Calculated properties

With r2SCAN, we obtain for Ru3Rh2Al5 in P2/m a DOS within ~0.2 eV of EF of 0.514 states/eV per atom.
Calculations on Ag4Cl3Br in I-42m (+0.75% uniaxial strain along [001]) with HSE06 yield a computed E_gap of 2.6 eV.
Calculations on chalcopyrite CdSiSb2 with PET-OMAD-S (machine-learned potential) yield a stiffness matrix element C44 of 29.01 GPa, a Voigt-Reuss-Hill Poisson ratio ν_VRH of 0.306, a polycrystalline longitudinal elastic wave velocity vl of 3.832 km/s, a polycrystalline transverse sound velocity of 2.028 km/s and a θD from the mean sound velocity of 217.8 K.
Calculations on CaCo2Si2 in I4/mmm with r2SCAN yield a DOS within ~0.4 eV of EF of 0.426 states/eV per atom and a frequency of the highest optical mode at Γ in the computed cell of 402.7 cm-1.
Calculations on NaLuAs2O6 in R3 with r²SCAN+D3(BJ)-ATM yield a directionally averaged hole effective mass (harmonic mean) of 1.415 mₑ.
Calculations on RbKPb2S3 in Cm with HSE06 yield an average volume per atom of 34 Å3/atom.
With PBEsol, we obtain for cadmium diarsenide (CdAs2) in I4_122 (-1% equibiaxial strain in (001)) a strain along the (001) plane normal of 0.835 %.
With r2SCAN, we obtain for Mg2YAg in F-43m an average volume per atom of 22 Å3/atom.